DFT (r2SCAN) predicts that a neutral missing O atom (v<sub>O</sub>) in Li<sub>2</sub>Mg<sub>30</sub>Zn<sub>8</sub>O<sub>39</sub> in Cmmm, no. 65 has a vacancy-induced Δμ<sub>tot</sub> of 0.00 Bohr magnetons.